First-principles data

[r2SCAN on HSE06 geometries] wurtzite gallium nitride, Li–S complex (Li_Ga–S_N), charge +1, spin 1, about Cs symmetry, nucleus: Ga with 4 N at 1.92 to 1.98 Å, 1.98 Å from the atom with the most spin, mean of 2 alike: ⁶⁹Ga quadrupolar coupling constant CQ = 19.5 MHz, local spin population from Voronoi analysis = -0.002 electrons